With PET-OMAD-S (machine-learned potential), we obtain for hexagonal Zr$_{2}$S (P6$_{3}$/mmc) a B$_{0}$ of 111 GPa. Calculations on rhombohedral PbIrF$_{6}$ (R-3) with r2SCAN yield a lowest zone-center optical phonon frequency (negative if imaginary) of 77.51 cm^-1. Calculations on orthorhombic MoIr$_{2}$Zn (Cmmm) with r2SCAN yield a unit-cell parameter a of 3.983 Å, a unit-cell edge length b of 3.987 Å, a c-axis lattice parameter of 7.154 Å, a D$_{calc}$ of 15.95 g cm⁻³, a mean nearest-neighbour (NN) spacing of 2.666 Å and an average bond length from Mo to its 12 closest atoms of 2.739 Å. Calculations on cubic NiZnAs (F-43m) with r2SCAN yield a unit-cell parameter a of 5.615 Å, a D$_{calc}$ of 7.468 g cm⁻³ and a mean nearest-neighbour (NN) spacing of 2.431 Å. With PBEsol, we obtain for monoclinic PtTe$_{5}$ (P2/m) (sheared by +1.12% between the [010] and [100] axes) (remark: without LO-TO splitting) an ω$_{max}$(Γ) of 165 cm^-1. With PBEsol, we obtain for tetragonal MoAg$_{2}$Cu (I4/mmm) a Debye temperature from elastic constants of 302.1 K. Calculations on TaIrCu4 (F-43m) with PET-OMat-S (machine-learned potential) yield a formation energy from the elements of -0.1 eV/atom. With HSE06, we obtain for rhombohedral KNaCa$_{2}$Br$_{6}$ (R3) a formation energy from the elements of -2.1 eV/atom. Calculations on cubic PtPdAl$_{2}$ (Fm-3m) with vdW-DF-cx yield a mean atomic volume of 14 Å^3/atom. Calculations on monoclinic TiRhCu (C2/c) ((010) biaxial strain, ε = +1.5%) with BLYP yield an electronic density of states near the Fermi level (within about 0.2 eV) of 0.573 states/eV per atom, a strain energy of 6.907 meV atom⁻¹ and a direction-averaged in-plane stress σ$_{ip}$ (positive for tension) of 4.006 GPa. Calculations on α-NaS (P-62m) with PET-MAD-S 1.6 (machine-learned potential) yield a formation energy from the elements of -1.0 eV/atom. When it is measured, the formation enthalpy is -201.3 kJ/mol (298 K). Calculations on orthorhombic HfNb$_{3}$CN$_{3}$ (Amm2) with PBEsol yield an electronic density of states near the Fermi level (within about 0.2 eV) of 0.332 states/eV per atom, a polycrystalline shear modulus in the Voigt-Reuss-Hill approximation of 174.9 GPa, an aggregate Young's modulus Y (VRH) of 440.1 GPa, a Voigt-Reuss-Hill Poisson ratio ν$_{VRH}$ of 0.258, a longitudinal acoustic velocity (polycrystalline average) of 7.423 km s⁻¹ and a transverse acoustic velocity v$_{T}$ in polycrystalline form of 4.241 km s⁻¹.